{"formula": "α-cristobalite SiO2(101) with 4.9 single silanols per nm²", "case": "C atom (in C6H6N; bonded to N and 2 C) of the adsorbed product of the step OH* + aniline → NHPh* + H2O, coverage 0.61 per nm²", "xc": "HSE06 ΔSCF on r2SCAN+rVV10 geometries", "remark": "its lab check passed, but had no case like this; the product may have lower forms", "C 1s binding energy (referenced to the vacuum level of the adsorbate-free surface, calibrated to one measured line) [eV]": 291.52}
{"formula": "Ru(0001), with a quarter layer of O in hcp hollows (2×2)", "case": "C atom (bonded to 3 H and C) of intact adsorbed BuNH2, coverage 0.99 per nm²", "xc": "r2SCAN ΔSCF on r2SCAN+rVV10 geometries", "remark": "its lab check passed, but had no case like this; the hole is probably overscreened in this small cell", "binding energy E_b of the carbon 1s level with respect to the Fermi energy after calibration to one experimental line [eV]": 284.64}